| formula | space group | case | functional | remark | result |
|---|---|---|---|---|---|
| indium gallium zinc oxide (ZnInGaO₄) | R3m, rhombohedral | substitutional gold impurity at the gallium site, ordered cell, neutral defect | r2SCAN + T-matrix | not checked against measurements; the real, disordered material conducts heat much less well | lowest resonance frequency of phonon scattering from scattering phase shifts, sharp and broad resonances alike 1.7 THz |
| bixbyite scandium oxide | - | Gaᵢ migration, path: the lowest for long-range travel, charge +3 | DFT (r2SCAN) | a rival form or path lies close; not checked against measurements | activation energy for migration under hydrostatic strain, volume change -1.5% 1.565 eV; activation energy for migration under hydrostatic strain, volume change +1.5% 1.345 eV; lowest migration barrier over all orientations with uniaxial stress along [110] giving -1% strain 1.418 eV; lowest migration barrier over all orientations with uniaxial stress along [110] giving +1% strain 1.358 eV |
| a-InGaZnO (In:Ga:Zn = 1:2:1) | - | O atom (neighbours Ga at 1.85 Å (which has 4 O), Ga at 1.87 Å (4 O), Zn at 1.94 Å (3 O); 2.62 Å from the defect) at an O vacancy (charge 0; the missing O was bonded to 2 In, 1 Ga and 1 Zn; nearest metals Zn at 1.7 Å, In at 2.1 Å, In at 2.1 Å, Ga at 2.5 Å and In at 3.3 Å) | DFT (r2SCAN) | not checked against measurements; a learned potential made the glass; with the core hole its sign may differ | O 1s binding energy shift without final-state effects, relative to the O average in the defect-free film 0.20 eV; initial-state contribution to the O 1s binding energy shift, referenced to the same atom with no defect present 0.32 eV |
| silicon-rich hydrogenated amorphous silicon nitride (SiN:H) with 13% H (modelled as Si52N56H16) | - | one NH3 molecule, at one cell's lowest site, centred 1.93 Å from the nearest atom of the undisturbed glass, closest contact N to H 1.88 Å, at rest | r2SCAN+rVV10 | the glass is a bond-switching model; for the intact gas, which may also react with the glass | sum of the net Bader charges of the molecule's atoms 0.02 e; r_max (longest bond in the molecule) 1.022 Å; largest single-atom displacement of the glass network 0.26 Å; strain energy E_strain of the host glass 0.07 eV |
| reaction of HF with Ge(OH)₃–OGe(OH)₃ (model compound for GeO₂) that cleaves the Ge–O linkage in aqueous solution | - | no explicit water beyond the model, etchant concentration 1 mol·L⁻¹, associative mechanism | ωB97M-V/SMD//B3LYP-D4 | this method missed its lab check | activation free energy at 25 °C (largest rise from the reactants or any earlier minimum) 73.8 kJ/mol; log10 of the pseudo-first-order Eyring rate constant per bond in s⁻¹ at 25 °C and 1 mol/L etchant -0.1; per-bond log_10(k_TST/L mol⁻¹ s⁻¹) at 25 °C in the dilute limit 1.7 |
| Zn-substituted AlP (F-43m, 1.56% Zn occupancy on the Al site, 3.8×10²⁰ cm⁻³) | - | periodic neutral impurities, r2SCAN lattice of the undoped host, spin-orbit coupling neglected | DFT (r2SCAN) | the same calculation in HSE06 missed its lab check | hole Drude effective mass 0.704 m0; unscreened free-carrier plasma energy 0.863 eV |
| non-crystalline In-Ga oxide of metal composition In:Ga = 1:2 | - | O atom (bonded to 3 Ga; 2.96 Å from the defect) at an O vacancy (charge 0; the missing O was bonded to 1 In and 2 Ga; nearest metals Ga at 1.5 Å, In at 1.9 Å, Ga at 2.4 Å, In at 3.2 Å and Ga at 3.6 Å) | DFT (r2SCAN) | such values missed their lab check; a learned potential made the glass | C_Q(¹⁷O) 4.46 MHz; asymmetry parameter of the nuclear quadrupole interaction 0.47 |
| an O vacancy near the interface of Al-doped HfO2/SiO2 on Si(001) | - | 0.8 Å into the amorphous SiO2 from interface 2, the first interface of SiO2 with HfO2, total charge +1, reaction: among the atoms of Si-H-Si, a step that breaks Si-H, O-Si and Hf-O and forms Si-Si, O-Hf, O-Hf, O-H, O-Hf and O-Al | HISS | one path at one site in one model; a more direct path may be much lower; an end point may not be fully relaxed; may include a change elsewhere in the stack; the start differs between HSE06 and r2SCAN; not checked against measurements | forward energy barrier 3.10 eV |
| In vacancy near the interface of pseudomorphic In₀.₅Ga₀.₅As on InP(001) | - | 2.2 Å inside the In₀.₅Ga₀.₅As layer from interface no. 1, 4-fold As coordination | TASK | one site in one model; the defect moves or rebonds away from this site; not converged with the cell's size; a broken-symmetry spin state; the same calculation in HSE06 missed its lab check | effective correlation energy U for defect charge q = 0 -0.45 eV; effective correlation energy U for defect charge q = -1 0.10 eV |
| first Si-N cleavage intermediate (silicon nitride cluster model Si(NH₂)₂(OH)-NHSiH₃, etchant H₃PO₄, aqueous) | - | 4 further explicit waters, etchant at 1 mol/L, associative path; at this point: adduct | B3LYP-D4/C-PCM | - | Si–N(leaving group) distance 1.728 Å |
| dissociation of adsorbed HI into H and I on the mixed Al/Ir-terminated (110) surface of IrAl at a precoverage of 4.9 I per nm² | - | 1.02 nm² surface supercell | harmonic transition-state theory on r2SCAN+rVV10//rev-vdW-DF2 | the same calculation in rev-vdW-DF2 missed its lab check on clean surfaces' barriers; any barrier to entering the layer is left out | log10(reaction probability per collision from the gas) at 300 °C, site blocking by the layer ignored 0.0 |
| amorphous SiO₂ with 4.1 OH/nm² | - | band of the antisymmetric Si-O stretch of O bonded to two Si (mixed with the Si-O stretch of OH bonded to Si; bend of OH bonded to Si; the lower in wavenumber of 2 such; 2 modes per cell) at the reacting site after the step O-H* + O-Si(nPr)Cl2* → (O)2Si(nPr)Cl* + HCl (earlier: Si(nPr)Cl3 binds at O-H and loses Cl as HCl), 1.5 nm² supercell | r2SCAN+rVV10 | one small patch, and a learned potential made the glass; the product may have lower forms | average length of the stretching bonds 1.650 Å; Cartesian interatomic force constant along the bond 21.4 eV/Å²; band composition (share of the assigned motion) 42 % |
| COOH* on Ru(0001) at an acac precoverage of 2.5 nm⁻² | - | 1.59 nm² cell, acac: acetylacetonate | optB88-vdW//rev-vdW-DF2 | the same calculation in rev-vdW-DF2 missed its lab check on clean surfaces; the clean surface's cell may differ in width | ΔE_ads relative to the clean surface (positive = weaker adsorption) -0.12 eV |
| PbF₂(111) in the β phase | - | reaction Pb(CH3)2* → Pb vacancy + Pb(CH3)2(g) at a top Pb atom (originally bonded to 7 F), surface unit cell of 1.35 nm² | HSE06-D3(BJ)//r2SCAN+rVV10 | not checked against measurements; may include a rearrangement of the surface; the vacancy's form may be peculiar to r2SCAN+rVV10 | desorption energy of the volatile etch product 1.50 eV |
| the aqueous conversion of [Pb(CH2N5)(OH)(H2O)3] (roughly square pyramidal, singlet, ligand bound by 1 ring N) to [Pb(CH2N5)(OH)(H2O)] (trigonal pyramidal, singlet, ligand bound by 1 ring N) | - | balanced by liquid water; ligand, in any protonation state: 5-aminotetrazolate | PBE0-D3(BJ)/SMD//B3LYP-D4 with no outer waters | not checked against measurements | standard free energy change ΔG° at 25 °C -10.5 kJ/mol |
| interstitial H near the interface of Al2O3 on Si(001) | - | 0.5 Å into the amorphous Al2O3 from interface 1, the upper (001) face of Si against Al2O3, bonded to 1 O at charge +1, bonded to 1 Al at charge -1 | hybrid DFT (HSE06) | one site in one model; shallow levels aren't counted; its depth differs with its charge | stable charge state q for E_F = E_V (Si) 1 e; stable defect charge at the n-type limit of the Si gap (E_F = E_CBM) -1 e |